Task: estimate the r2SCAN+rVV10 result for La8As3TeSe4 (R-3m).
Answer: plasma energy ħω_p 3.44 eV, Fermi-surface rms average of vF 5.55 ×10⁵ m/s, ρ0 × λ 24.4 ×10⁻¹⁶ Ω m², lowest free-carrier plasma energy 3.32 eV, maximum Drude plasma frequency 3.67 eV and ρλ product along the best axis 21.9 ×10⁻¹⁶ Ω m²

Q: What does r2SCAN give for FeCo5Zn2B2 (P4/mbm)?
A: The plasma energy ħω_p is 2.44 eV, the Fermi-surface rms average of vF is 2.30 ×10⁵ m/s, the ρ0 × λ is 21.1 ×10⁻¹⁶ Ω m², the lowest free-carrier plasma energy is 1.81 eV, the maximum Drude plasma frequency is 3.37 eV and the ρλ product along the best axis is 11.7 ×10⁻¹⁶ Ω m².

Task: estimate the r2SCAN result for BaSr2Au (R-3m).
Answer: plasma energy ħω_p 1.13 eV, Fermi-surface rms average of vF 2.60 ×10⁵ m/s, ρ0 × λ 112 ×10⁻¹⁶ Ω m², lowest free-carrier plasma energy 0.40 eV, maximum Drude plasma frequency 1.36 eV and ρλ product along the best axis 79.8 ×10⁻¹⁶ Ω m²

Task: estimate the r2SCAN result for Ca2Co7 (R-3m).
Answer: plasma energy ħω_p 3.63 eV, Fermi-surface rms average of vF 4.07 ×10⁵ m/s, ρ0 × λ 19.4 ×10⁻¹⁶ Ω m², lowest free-carrier plasma energy 3.40 eV, maximum Drude plasma frequency 3.74 eV and ρλ product along the best axis 17.1 ×10⁻¹⁶ Ω m²

Q: What does r2SCAN give for MoB-type tungsten monoboride?
A: The plasma energy ħω_p is 5.90 eV, the Fermi-surface rms average of vF is 7.04 ×10⁵ m/s, the ρ0 × λ is 10.6 ×10⁻¹⁶ Ω m², the lowest free-carrier plasma energy is 4.97 eV, the maximum Drude plasma frequency is 6.31 eV and the ρλ product along the best axis is 9.33 ×10⁻¹⁶ Ω m².

Q: What does r2SCAN give for Ce5P4S (Immm)?
A: The plasma energy ħω_p is 2.49 eV, the Fermi-surface rms average of vF is 3.67 ×10⁵ m/s, the ρ0 × λ is 36.5 ×10⁻¹⁶ Ω m², the lowest free-carrier plasma energy is 2.29 eV, the maximum Drude plasma frequency is 2.63 eV and the ρλ product along the best axis is 33.0 ×10⁻¹⁶ Ω m².

Task: estimate the r2SCAN result for NiCu2Al6 (Immm).
Answer: plasma energy ħω_p 7.66 eV, Fermi-surface rms average of vF 10.4 ×10⁵ m/s, ρ0 × λ 9.04 ×10⁻¹⁶ Ω m², lowest free-carrier plasma energy 7.40 eV, maximum Drude plasma frequency 7.96 eV and ρλ product along the best axis 8.37 ×10⁻¹⁶ Ω m²

Task: estimate the r2SCAN result for Sr2RhIr3Ga4 (P-4m2).
Answer: plasma energy ħω_p 3.62 eV, Fermi-surface rms average of vF 5.21 ×10⁵ m/s, ρ0 × λ 20.5 ×10⁻¹⁶ Ω m², lowest free-carrier plasma energy 2.38 eV, maximum Drude plasma frequency 4.10 eV and ρλ product along the best axis 16.1 ×10⁻¹⁶ Ω m²

Task: estimate the r2SCAN result for MgSc2Ta3N6 (C2/m).
Answer: plasma energy ħω_p 3.79 eV, Fermi-surface rms average of vF 4.71 ×10⁵ m/s, ρ0 × λ 17.4 ×10⁻¹⁶ Ω m², lowest free-carrier plasma energy 2.84 eV, maximum Drude plasma frequency 4.69 eV and ρλ product along the best axis 12.0 ×10⁻¹⁶ Ω m²

Q: What does r2SCAN give for Y2Co14Ga3 (R3m)?
A: The plasma energy ħω_p is 3.17 eV, the Fermi-surface rms average of vF is 2.70 ×10⁵ m/s, the ρ0 × λ is 19.4 ×10⁻¹⁶ Ω m², the lowest free-carrier plasma energy is 2.95 eV, the maximum Drude plasma frequency is 3.28 eV and the ρλ product along the best axis is 18.7 ×10⁻¹⁶ Ω m².

Q: What does r2SCAN give for Ni5Zn (C2/m)?
A: The plasma energy ħω_p is 5.73 eV, the Fermi-surface rms average of vF is 3.78 ×10⁵ m/s, the ρ0 × λ is 7.50 ×10⁻¹⁶ Ω m², the lowest free-carrier plasma energy is 5.14 eV, the maximum Drude plasma frequency is 6.40 eV and the ρλ product along the best axis is 5.24 ×10⁻¹⁶ Ω m².

Task: estimate the r2SCAN result for CaAu2Ga4 (Pnma).
Answer: plasma energy ħω_p 4.19 eV, Fermi-surface rms average of vF 6.24 ×10⁵ m/s, ρ0 × λ 18.7 ×10⁻¹⁶ Ω m², lowest free-carrier plasma energy 2.89 eV, maximum Drude plasma frequency 5.50 eV and ρλ product along the best axis 11.3 ×10⁻¹⁶ Ω m²

Q: What does r2SCAN give for Sc3Au2Zn4 (C2/m)?
A: The plasma energy ħω_p is 4.39 eV, the Fermi-surface rms average of vF is 5.34 ×10⁵ m/s, the ρ0 × λ is 14.5 ×10⁻¹⁶ Ω m², the lowest free-carrier plasma energy is 3.57 eV, the maximum Drude plasma frequency is 5.36 eV and the ρλ product along the best axis is 9.91 ×10⁻¹⁶ Ω m².

Task: estimate the r2SCAN result for Pd4In3Al (R3).
Answer: plasma energy ħω_p 5.00 eV, Fermi-surface rms average of vF 7.27 ×10⁵ m/s, ρ0 × λ 15.0 ×10⁻¹⁶ Ω m², lowest free-carrier plasma energy 5.00 eV, maximum Drude plasma frequency 5.01 eV and ρλ product along the best axis 14.9 ×10⁻¹⁶ Ω m²

Task: estimate the r2SCAN result for Ni5RhPt4 (P4/mmm).
Answer: plasma energy ħω_p 6.38 eV, Fermi-surface rms average of vF 4.71 ×10⁵ m/s, ρ0 × λ 6.82 ×10⁻¹⁶ Ω m², lowest free-carrier plasma energy 5.29 eV, maximum Drude plasma frequency 6.86 eV and ρλ product along the best axis 5.69 ×10⁻¹⁶ Ω m²

Q: What does r2SCAN give for Y4ScSe5 (I4/m)?
A: The plasma energy ħω_p is 5.56 eV, the Fermi-surface rms average of vF is 7.16 ×10⁵ m/s, the ρ0 × λ is 12.0 ×10⁻¹⁶ Ω m², the lowest free-carrier plasma energy is 5.42 eV, the maximum Drude plasma frequency is 5.82 eV and the ρλ product along the best axis is 11.1 ×10⁻¹⁶ Ω m².